DFT results

Fe₆BGe₂ in P-62m
functional: PBEsol
formation energy: -0.23 eV per atom